Calculations on LiScNiSi (space group F4̄3m) (+2.4% biaxial strain in the (001) plane) with HSE06 hybrid DFT (remark: without LO-TO splitting) yield a highest zone-center phonon frequency of 447 cm-1. Calculations on AuInTe₂ (space group R3m) with DFT (PBEsol) yield an elastic Debye temperature of 135.7 K. Calculations on BeAg₂SnTe₄ (space group I4̄2m) with r²SCAN+rVV10 (remark: doubtful: it includes the strain energy of another functional's geometry) yield a formation energy of -0.2 eV/atom. With DFT (PBEsol), we obtain for CrWPt₁₀ (space group I4/mmm) a volume of 15 Å³/atom. With HSE06 hybrid DFT, we obtain for PtTe₅ (space group Cmmm) a density of states within about 0.2 eV of the Fermi level of 0.239 states/eV per atom. With DFT (PBEsol), we obtain for La₂AuAg₃ (space group Pmm2) a lowest optical phonon at the zone centre (negative if imaginary) of 54.13 cm⁻¹. Calculations on Rb4KAgTe2H2 (space group I4/mmm) with BLYP yield a calculated band gap of 0.5 eV. With DFT (PBEsol), we obtain for Sr2LaNbO6 (space group Fm-3m) a formation energy of -2.9 eV/atom. With mBJ, we obtain for NaSrHgBi (space group F-43m) a calculated smallest direct gap of 0.825 eV. Calculations on NaAlSe2S (space group Cm) with WC yield a formation energy of -0.7 eV/atom. Calculations on Al2SbBi (space group I-42d) with r2SCAN meta-GGA (remark: without LO-TO splitting) yield a highest zone-center phonon frequency of 332 cm-1. With DFT (PBEsol), we obtain for Ca₂MgO₃ (space group P3̄m1) a static dielectric constant of 15. With r2SCAN meta-GGA, we obtain for CuGaSiO₄ (space group Imma) (on the lattice of CuInSiO4) a mean distance to the nearest neighbour of 1.747 Å and a mean distance from the Ga site to its 6 nearest neighbours of 2.173 Å. With LDA (VWN), we obtain for Mn₄Ru₂Al₃Ga₃ (space group I4/mmm) a net magnetic moment of 0.8 μB/atom. Calculations on BaSrZn2O2S2 (space group P3m1) with r²SCAN+D3(BJ) yield a calculated smallest direct gap of 3.057 eV. Calculations on GaSb₂BAs₄ (space group P3m1) with HSE06 hybrid DFT yield a density of states within about 0.2 eV of the Fermi level of 0.325 states/eV per atom.